Simulation summary

GGA-PBE run on Zn2SSe (P-4m2), +1.5% biaxial strain in the (110) plane (remark: without LO-TO splitting) finished: highest-frequency Γ mode without LO–TO splitting = 265 cm-1
r²SCAN run on LiHgSi12 (P6/mmm) (remark: without LO-TO splitting) finished: highest-frequency Γ mode without LO–TO splitting = 584 cm-1
PET-OMat-S (machine-learned potential) run on B2 NiAl (Pm-3m), -1.6% uniaxial strain along [001] (remark: without LO-TO splitting) finished: highest-frequency Γ mode without LO–TO splitting = 296 cm-1
PET-OMat-S (machine-learned potential) run on hexagonal iron monotelluride (remark: without LO-TO splitting) finished: highest-frequency Γ mode without LO–TO splitting = 167 cm-1
GGA-PBEsol run on zinc-blende scandium monophosphide (remark: without LO-TO splitting) finished: highest-frequency Γ mode without LO–TO splitting = 321 cm-1
rev-vdW-DF2 run on tin mercury sulfide SnHgS2 (R3m) (remark: without LO-TO splitting) finished: highest-frequency Γ mode without LO–TO splitting = 293 cm-1
MACE-MPA-0 (machine-learned potential) run on magnesium cadmium zinc oxide MgCdZn2O4 (Pm) (remark: without LO-TO splitting) finished: highest-frequency Γ mode without LO–TO splitting = 633 cm-1
PBEsol+D3(BJ) run on fluorite-type Al2Cu (Fm-3m), -3% biaxial strain in the (001) plane (remark: without LO-TO splitting) finished: highest-frequency Γ mode without LO–TO splitting = 349 cm-1